DFT results

crystal & case & method & remark & cation layer 7–8 spacing change vs. bulk (layer 1 at the positive polar face) [%] \\
\hline
polar o-phase (Pca21) ZrO$_2$ (011) film with 8 layers of metal ions and vacuum on both sides & polar along c, each face carrying 3 H$_2$O per 38 Å² cell, with 1 H⁺ fewer on the positive face and 1 more on the negative face & r²SCAN+rVV10 & not checked against measurements & -4.4 \\
polar o-phase (Pca21) Hf$_{0.5}$Zr$_{0.5}$O$_2$ (011) film with 8 layers of metal ions and vacuum on both sides & bulk P ∥ c, alternating Hf/Zr planes, unpassivated, faces labeled by P as cut & r²SCAN+rVV10 & this method missed its lab check; the film left that phase as it relaxed, and what it became depends on the search & -36.4 \\
polar o-phase (Pca21) HfO$_2$ (011) film with 8 layers of metal ions and vacuum on both sides & polar c axis, coverage of 3 HF per 37 Å² on each face & r²SCAN+rVV10 & not checked against measurements & -1.9 \\